Simulation summary

1. aqueous-phase hydrolysis of the Ga-Sb linkage by water in the GaCl<sub>2</sub>(H<sub>2</sub>O)-SbH<sub>2</sub> cluster representing GaSb, 3 further explicit waters, in pure water, hydrolysis: ωB97M-V/SMD//B3LYP-D4 (remark: this method missed its lab check; the metal has fewer neighbors than in many solids, so may react far more easily than its film; the metal may hold too few waters; ωB97M-V's barriers on metals are below measured ones) activation free energy at 25 °C (largest rise from the reactants or any earlier minimum) 96.2 kJ mol⁻¹, log10 of the Eyring rate constant per bond (s⁻¹) in pure water at 25 °C -4.1
2. clean ruthenium (0001) surface, reaction Hf(NEtMe)4 → Hf(NEtMe)3* + NEtMe* (Hf(NEtMe)4 = tetrakis(ethylmethylamido)hafnium) at a full inhibitor layer of butanethiol (bound by BuSH → C4H9S* + ½ H2; 5.7 per nm²), 1.57 nm² cell, gas at 10 Pa: transition-state theory on optB88-vdW//r2SCAN+rVV10 (remark: not checked against measurements; a surface atom is drawn up, over an unknown barrier; from a constrained structure, not a true saddle; the final products' energy is unknown; the top may be a constrained point on the way into the layer; with estimated vibrations) log10 of the net rate per site in s⁻¹ at 150 °C, ignoring competing reactions -83.7, log10 of the net rate per site in s⁻¹ at 250 °C, ignoring competing reactions -69.1, log10 of the net rate per site in s⁻¹ at 350 °C, ignoring competing reactions -59.1
3. the reaction IrCl(CO)3* → IrCl(CO)2* + CO* on Si-terminated IrSi(011) (axes b < a < c): r2SCAN+rVV10//rev-vdW-DF2 (remark: the same calculation in rev-vdW-DF2 missed its lab check; it probably has a faster way to split) E<sub>a</sub> from the adsorbed reactant 0.02 eV, transition-state level on the energy profile, with the gas-phase reactant as zero -3.42 eV
4. shandite-type Ni3Sn2S2 (R-3m), r2SCAN structure: LAK ⟨v<sub>F</sub>⟩ 4.96 ×10⁵ m/s
5. gaseous Nb(NtBu)(OH)3, name: (tert-butylimido)trihydroxoniobium: ωB97M-V//ωB97X-D3(BJ) (remark: not checked against measurements) vertical IE 9.24 eV, adiabatic ionization energy 8.30 eV, adiabatic electron affinity E<sub>ea</sub> 0.04 eV, anion VDE 1.17 eV
6. Cu_n cluster (n = 4) on Si(100)-(2×1) precovered with one OH + H pair per dimer, all OH on a single side of the dimer row, lowest form found, unreacted with the surface: rev-vdW-DF2 (remark: the same calculation in r2SCAN+rVV10 missed its lab check; an atom lies within the surface; includes the cost of raising sunken adatoms to the surface; rests on an intact structure that is metastable against reacting with the surface; the flat form isn't level) per-atom dissociation energy of the supported cluster into isolated adatoms 0.60 eV, energy to remove one atom from the cluster as an isolated adatom 1.10 eV
7. beta-gallium oxide, Ga-site vacancy, on the Ga site with 4 O neighbours at a mean 1.84 Å, net spin 2 μB at charge -1 and 1 μB at charge -2, in a metastable form at charge -2: HSE06 (remark: one charge is never the lowest (negative U); the carrier changes its orbital on the way; the host also self-traps holes; such barriers missed their lab check, and real ones can be far lower) E<sub>b</sub> (Marcus), hole capture, q = -2 0.19 eV
8. rock-salt TiC (Fm-3m): PBEsol + Boltzmann transport with electron-phonon scattering (remark: the same calculation in r2SCAN missed its lab check) phonon-limited electrical resistivity at 295 K 12.1 uOhm cm, electron mean free path at 295 K, ρλ/ρ<sub>ph</sub> 19.2 nm
9. bare Cu(111), full inhibitor layer of octylphosphonic acid (bound by OctPO3H2 → PC8H18O3* + ½ H2), 1.48 nm² cell, 5.4 molecules per nm²: rev-vdW-DF2//r2SCAN+rVV10 (remark: r2SCAN+rVV10 missed its lab check on layers' densities and losses) reaction energy per molecule, averaged over the layer -1.62 eV, adsorption reaction energy of the weakest-bound molecule in the layer (negative = exothermic) -1.33 eV
10. Ta(NH)F* + H* → Ta(NH)* + HF* on the N-terminated ε-TaN(10-11) surface: harmonic transition-state theory on rev-vdW-DF2 (remark: this method missed its lab check on barriers; a reactant or product has no intact minimum) log10 k<sub>fwd</sub> (s⁻¹ per site, unit coverages) at 200 °C -26.2, log10 k<sub>fwd</sub> (s⁻¹ per site, unit coverages) at 300 °C -19.1, log10 k<sub>fwd</sub> (s⁻¹ per site, unit coverages) at 400 °C -14.2
11. tungsten diphosphide (Cmc2<sub>1</sub>): r2SCAN+rVV10//rev-vdW-DF2 (remark: not checked against measurements) Δ<sub>f</sub>H at T = 298 K, harmonic, referenced to W(s) + black P -0.420 eV atom⁻¹
12. In-Ga-Zn oxide (amorphous, 4:1:1 metal atomic ratio), hydroxyl's O at interstitial H (charge +1): LAK with a full core hole on r2SCAN geometries (remark: such values missed their lab check; a learned potential made the glass; some sites aren't minima in HSE06; some sites include a lasting rearrangement of the glass) arithmetic mean of the oxygen K-edge onsets of 16 sites (defined at 0.25 Mb, 1 eV spectral broadening, energy axis calibrated with the measured ZnO peak) 533.33 eV, O K-edge onset (σ = 0.25 Mb, 1 eV broadening, calibrated to expt. ZnO peak, min. of 16 sites) 532.81 eV, highest site-resolved O K-edge NEXAFS onset (16 sites, threshold of 0.25 Mb, spectra broadened by 1 eV and calibrated to the experimental peak of ZnO) 533.97 eV, 1σ scatter of the O K-edge XAS onset over 16 sites 0.30 eV, photon energy at which the O K-edge absorption cross-section rises to 0.25 Mb (mean of the 3 sites where the absorber is bonded to 2 In, 1 eV broadening, calibrated on the experimental ZnO peak) 533.01 eV, onset energy of oxygen K-shell absorption (0.25 Mb crossing, 1 eV spectral broadening, calibrated with the measured ZnO peak, average of the 5 atoms with bonds to 2 In and 1 Zn) 533.30 eV
13. InGaZnO<sub>4</sub> in a low-density amorphous state at 4.75 g/cm³, In atom (neighbours O at 2.03, 2.10, 2.15 and 2.23 Å; H at 1.83 Å; nearest metal Ga at 2.96 Å; 1.83 Å from the defect) at an O vacancy holding one H (charge +1; as H on metal; the missing O was bonded to 3 In; nearest metals In at 1.9 Å, In at 2.1 Å, In at 2.1 Å, Zn at 3.2 Å and Zn at 3.4 Å): LAK on r2SCAN geometries (remark: such values missed their lab check, which had only other elements; a learned potential made the glass) C_Q(¹¹⁵In) 210 MHz, EFG asymmetry parameter η 0.79
14. regular network O atom close to the interface of amorphous HfO<sub>2</sub> on amorphous In<sub>2</sub>O<sub>3</sub>, 0.5 Å into the amorphous In2O3 from interface 2, total charge +1, reaction: O-H → H on another O, sought towards the channel's middle: r2SCAN + transition-state theory with a kT/h prefactor (remark: one path at one site in one model; not checked against measurements) log10 of the zero-point-energy-corrected forward reaction frequency in Hz (s⁻¹) at 125 °C 9.8, log10 of the zero-point-energy-corrected forward reaction frequency in Hz (s⁻¹) at 400 °C 11.3
15. Sr<sub>3</sub>Hf<sub>2</sub>O<sub>7</sub> in the Ruddlesden-Popper structure, stress-free, space group Cmc21: r2SCAN+rVV10 (remark: not checked against measurements) mean bond distance around Sr 2.639 Å, smallest nearest-neighbor distance around Sr 2.430 Å, effective coordination number of Sr 7, maximum strontium offset with respect to its site in the ideal structure 0.18 Å, mean bond distance around Hf 2.075 Å, smallest nearest-neighbor distance around Hf 2.064 Å
16. 2H-WS2 (P63/mmc) with Br on 6.25% of the S sites (2.3×10²¹ cm⁻³), bulk layered crystal, periodic array of neutral dopants, at the undoped r2SCAN+rVV10 lattice, no spin-orbit coupling: HSE06 on r2SCAN+rVV10 geometries (remark: not checked against measurements) impurity scattering potential for electrons (rms matrix element times cell volume) at q = 1.14 Å⁻¹ and 0.01 eV from the conduction band edge 58 eV Å³
17. the aqueous cleavage of the Si-Cl bond of SiCl(OH)2-Cl by acid hydrolysis with H3O⁺, 3 further explicit waters, etchant at 1 mol/L, associative path: ωB97M-V/C-PCM//B3LYP-D4 (remark: this method missed its lab check; probably too high, as the hydronium must stay beside the bond) activation free energy at 25 °C (largest rise from the reactants or any earlier minimum) 72.2 kJ mol⁻¹, log10 of the reaction rate per bond in 1/s from the Eyring equation at 25 °C with 1 M etchant 0.1
18. amorphous SiO<sub>2</sub> with 4.1 OH/nm², RuO4 adsorbed on a full inhibitor layer of HCOOH (bound by HCOOH + OH* → CHO2* + H2O; 4.1 per nm²), less one molecule per cell,, 1.45 nm² cell, gas at 10 Pa: transition-state theory on HSE06-D3(BJ)//r2SCAN+rVV10 (remark: not checked against measurements; one patch of a glass that a learned potential made; the slab has a lower form; with estimated vibrations) log10 θ<sub>eq</sub> of the intact molecule at 250 °C, neglecting reactions -5.4
19. one sodium atom on an unsupported 1H-phase TaS<sub>2</sub> monolayer with one sulfur vacancy on the upper side: RPBE on rev-vdW-DF2 geometries (remark: not checked against measurements) activation energy for passing through the sheet from above, starting from the landing site 4.54 eV, E<sub>b</sub>(bottom→top) through the sheet, referenced to the landing site 4.64 eV
20. gaseous Rh(O2CH)2, name: bis(formato)rhodium: CCSD(T)//ωB97X-D3(BJ) (remark: not checked against measurements; a ground state's spin is unsure) adiabatic ionization energy 9.21 eV
21. gas-phase dissociative electron attachment e⁻ + HfCpBr → HfBr⁻ + Cp: B2GP-PLYP-D3(BJ)//ωB97X-D3(BJ) (remark: not checked against measurements; a ground state's spin is unsure) 0 K thermochemical limit for the reaction 4.22 eV
22. anatase-type TiO<sub>2</sub> with Ti-site co-doping by 1 Nd and 1 Ta per 8 formula units, lowest arrangement found, stress-free, space group P1, the ideal anatase cell's axes a ≤ b, single domain at 0 K and fixed strain: LDA (remark: the same calculation in r2SCAN+rVV10 missed its lab check; the cell is polar, so this may be a frozen ferroelectric's response) lowest principal static k-value 23.1, intermediate principal component of the diagonalized static dielectric tensor 41.2, largest principal static dielectric constant 71.5
23. the gas-phase dissociation SiH2Me2 → SiHMe2 + H: r2SCAN-D4//ωB97X-D3(BJ) (remark: not checked against measurements) D_0 3.78 eV
24. gas-phase dissociative electron attachment e⁻ + B(SiMe3)Cl2 → BCl2 + SiMe3⁻: CCSD(T)//ωB97X-D3(BJ) (remark: not checked against measurements) 0 K thermochemical limit for the reaction 2.95 eV